amorphous In-Ga oxide (In:Ga = 1:5), Ga atom (bonded to 5 O; 2.62 Å from the defect) at interstitial H (charge +1; as a hydroxyl; nearest metals Ga at 2.5 Å, In at 2.6 Å, Ga at 2.6 Å, Ga at 2.7 Å and In at 2.8 Å) | LAK on r2SCAN geometries (remark: such values missed their lab check; a learned potential made the glass; the sign means little, as η is near 1) | quadrupole coupling C_Q of ⁷¹Ga: 16.7 MHz
amorphous Ga-Zn oxide (Ga:Zn = 5:1), Ga atom (with a share of the trapped electrons; neighbours O at 1.85, 1.90, 1.98 and 2.34 Å; nearest metal Ga at 2.39 Å; 4.15 Å from the defect) at interstitial H (charge -1; as a hydroxyl; nearest metals Ga at 2.4 Å, Zn at 2.5 Å, Zn at 2.5 Å, Ga at 2.6 Å and Ga at 2.7 Å) | r2SCAN (remark: such values missed their lab check; a learned potential made the glass; metals trap two of the electrons; includes a lasting rearrangement of the glass) | quadrupole coupling C_Q of ⁷¹Ga: -24.4 MHz | field-gradient asymmetry η: 0.29